Relaxed structures from a DFT study of the step O-H* + SiCl4 → O-SiCl3* + HCl on hydroxylated monoclinic HfO2(-111), with 2.3 terminal OH and 2.3 bridging OH per nm²

They can include metastable forms, forms that only their symmetry keeps from distorting, and reference structures, such as a clean host or a free molecule. Many lattices were held, and may come from another functional. Learned potentials proposed many of the starting structures, and made any amorphous part.

A slab (3 Cl, 11 H, 36 Hf, 78 O and 1 Si atoms), relaxed in rev-vdW-DF2 with the first 45 atoms held:
129
Lattice="11.8704 0 0 -4.9449 11.0328 0 0 0 23" pbc="T T F"
H 5.751 0.775 4.754
H 0.148 4.439 4.75
H 6.411 8.122 4.751
O 6.536 0.742 5.306
O 0.933 4.409 5.303
O 7.196 8.091 5.304
H 7.313 2.317 5.539
H 1.708 5.995 5.537
H -3.897 9.674 5.537
O 7.827 3.063 5.944
O 2.221 6.74 5.943
O -3.384 10.418 5.944
O 10.59 0.437 6.467
O 4.985 4.115 6.467
O -0.62 7.793 6.467
O 4.18 0.523 6.641
O -1.425 4.201 6.641
O 4.84 7.878 6.641
Hf 9.5 2.307 7.013
Hf 3.895 5.984 7.013
Hf -1.71 9.662 7.013
O 1.743 1.992 7.059
O 8.008 5.67 7.058
O 2.403 9.348 7.057
Hf 6.26 0.164 7.235
Hf 3.756 2.563 7.218
Hf 0.655 3.841 7.234
Hf -1.849 6.241 7.217
Hf 6.92 7.519 7.234
Hf 4.416 9.918 7.217
O 8.253 0.694 7.278
O 2.648 4.372 7.278
O -2.957 8.05 7.277
Hf 0.508 0.409 7.537
Hf 6.774 4.087 7.537
Hf 1.168 7.764 7.537
O 5.817 2.115 7.938
O 0.213 5.793 7.937
O 6.478 9.47 7.937
O -0.555 2.245 8.128
O 5.71 5.923 8.128
O 0.105 9.6 8.128
O 8.502 3.201 8.479
O 2.897 6.879 8.478
O -2.708 10.556 8.478
O 3.691 2.754 9.195
O -1.913 6.443 9.2
O 4.355 10.119 9.198
O 1.01 3.821 9.546
O 6.607 0.143 9.55
O 7.283 7.509 9.557
O 0.21 0.289 9.705
O 6.475 3.978 9.702
O 0.864 7.657 9.705
Hf 5.493 1.976 10.052
Hf -0.117 5.657 10.062
Hf 6.151 9.333 10.055
Hf -0.265 2.274 10.311
Hf 6 5.963 10.313
O 4.222 0.411 10.408
O 9.625 1.672 10.43
O -1.384 4.083 10.38
O 4.02 5.363 10.432
O 4.88 7.771 10.377
O -1.592 9.027 10.441
Hf 0.386 9.634 10.356
Hf 8.506 3.483 10.518
Hf 2.895 7.173 10.517
Hf -2.697 10.838 10.522
Hf 2.755 3.799 10.749
Hf 8.355 0.114 10.759
Hf -2.833 7.451 10.781
O 1.775 1.78 11.139
O 8.036 5.471 11.143
O 2.41 9.16 11.139
O 7.226 1.937 11.276
O 1.629 5.628 11.274
O -3.979 9.297 11.306
O 4.562 3.021 11.608
O -1.05 6.654 11.637
O 5.208 10.351 11.629
O -0.288 2.518 12.351
O 5.985 6.231 12.358
O 0.307 9.839 12.42
O 8.797 3.483 12.681
O 3.211 7.196 12.69
O 2.421 3.677 12.84
O -2.381 10.844 12.753
O -3.126 7.346 12.909
O 3.083 11.016 12.869
Hf 1.467 1.685 13.293
Hf 7.731 5.341 13.288
Hf 2.104 9.031 13.293
O 5.594 1.406 13.534
O -0.006 5.036 13.533
O 6.251 8.751 13.548
Hf 7.594 1.923 13.609
Hf 4.491 3.248 13.575
Hf 1.994 5.602 13.592
Hf -3.668 9.297 13.557
Hf 5.126 10.562 13.605
Hf -1.091 6.798 13.66
O 0.228 0.095 13.795
Hf -1.271 3.425 13.841
O 6.512 3.776 13.795
Hf 4.992 7.142 13.845
O 0.905 7.425 13.76
Hf -0.589 10.904 13.946
O 9.658 1.551 14.222
O 4.059 5.256 14.209
O 3.262 1.746 14.318
O 9.507 5.246 14.338
O -1.579 8.915 14.446
O 3.92 9.002 14.371
O 0.428 2.699 14.888
O 6.69 6.378 14.897
O 1.155 10.069 14.871
H 0.947 3.465 15.3
H 1.658 10.799 15.345
H 7.217 7.086 15.356
O 7.295 1.363 15.549
O 1.7 4.974 15.515
O -3.735 8.683 15.531
H 2.464 4.95 16.115
H 8.057 1.367 16.152
Si -2.221 8.765 16.163
Cl -0.915 7.041 16.369
Cl -1.401 10.777 16.486
Cl -2.765 8.642 18.217

A slab (3 Cl, 11 H, 36 Hf, 78 O and 1 Si atoms), relaxed in PBEsol with the first 45 atoms held:
129
Lattice="11.8704 0 0 -4.9449 11.0328 0 0 0 23" pbc="T T F"
H 5.751 0.775 4.754
H 0.148 4.439 4.75
H 6.411 8.122 4.751
O 6.536 0.742 5.306
O 0.933 4.409 5.303
O 7.196 8.091 5.304
H 7.313 2.317 5.539
H 1.708 5.995 5.537
H -3.897 9.674 5.537
O 7.827 3.063 5.944
O 2.221 6.74 5.943
O -3.384 10.418 5.944
O 10.59 0.437 6.467
O 4.985 4.115 6.467
O -0.62 7.793 6.467
O 4.18 0.523 6.641
O -1.425 4.201 6.641
O 4.84 7.878 6.641
Hf 9.5 2.307 7.013
Hf 3.895 5.984 7.013
Hf -1.71 9.662 7.013
O 1.743 1.992 7.059
O 8.008 5.67 7.058
O 2.403 9.348 7.057
Hf 6.26 0.164 7.235
Hf 3.756 2.563 7.218
Hf 0.655 3.841 7.234
Hf -1.849 6.241 7.217
Hf 6.92 7.519 7.234
Hf 4.416 9.918 7.217
O 8.253 0.694 7.278
O 2.648 4.372 7.278
O -2.957 8.05 7.277
Hf 0.508 0.409 7.537
Hf 6.774 4.087 7.537
Hf 1.168 7.764 7.537
O 5.817 2.115 7.938
O 0.213 5.793 7.937
O 6.478 9.47 7.937
O -0.555 2.245 8.128
O 5.71 5.923 8.128
O 0.105 9.6 8.128
O 8.502 3.201 8.479
O 2.897 6.879 8.478
O -2.708 10.556 8.478
O 3.698 2.76 9.182
O -1.907 6.448 9.186
O 4.361 10.123 9.184
O 6.604 0.148 9.538
O 1.007 3.825 9.533
O 7.28 7.512 9.544
O 0.213 0.293 9.688
O 6.479 3.983 9.685
O 0.868 7.662 9.689
Hf 5.492 1.975 10.033
Hf -0.118 5.655 10.043
Hf 6.151 9.33 10.035
Hf -0.263 2.278 10.287
Hf 6.001 5.968 10.289
O 4.88 7.773 10.347
Hf 0.387 9.639 10.332
O 4.222 0.413 10.378
O 9.627 1.682 10.424
O -1.383 4.085 10.35
O 4.022 5.373 10.424
O -1.59 9.037 10.433
Hf 8.509 3.492 10.502
Hf 2.896 7.182 10.501
Hf -2.695 10.845 10.508
Hf 8.359 0.125 10.73
Hf 2.759 3.811 10.72
Hf -2.829 7.462 10.756
O 1.773 1.786 11.111
O 8.032 5.478 11.115
O 2.406 9.167 11.112
O 7.23 1.945 11.246
O 1.633 5.635 11.243
O -3.976 9.303 11.274
O 4.56 3.025 11.57
O -1.054 6.657 11.599
O 5.204 10.351 11.589
O -0.28 2.54 12.312
O 5.991 6.252 12.321
O 0.312 9.86 12.382
O 8.795 3.496 12.647
O 3.207 7.207 12.656
O -2.384 10.854 12.721
O 2.43 3.689 12.794
O 3.089 11.03 12.82
O -3.122 7.359 12.864
Hf 7.729 5.356 13.248
Hf 1.465 1.698 13.252
Hf 2.098 9.047 13.254
O 5.597 1.433 13.502
Hf 7.6 1.938 13.541
Hf 4.492 3.262 13.525
O -0.002 5.054 13.494
Hf 1.998 5.615 13.529
O 6.251 8.773 13.519
Hf -3.668 9.31 13.505
Hf -1.09 6.803 13.612
Hf 5.125 10.574 13.552
O 0.227 0.107 13.738
O 6.514 3.789 13.747
O 0.908 7.434 13.714
Hf -1.262 3.438 13.79
Hf 4.996 7.159 13.791
Hf -0.581 10.926 13.895
O 9.66 1.567 14.162
O 4.06 5.274 14.155
O 3.268 1.761 14.253
O -2.356 5.259 14.27
O 3.923 9.019 14.3
O -1.576 8.923 14.386
O 0.436 2.727 14.819
O 6.697 6.409 14.83
O 1.162 10.11 14.805
H 0.967 3.524 15.204
H 1.679 10.878 15.24
H 7.232 7.142 15.258
O 1.705 4.918 15.429
O 7.313 1.306 15.46
O -3.731 8.657 15.46
H 8.101 1.277 16.028
H 2.487 4.866 16.002
Si -2.213 8.766 16.078
Cl -0.926 7.045 16.296
Cl -1.417 10.78 16.399
Cl -2.736 8.663 18.128
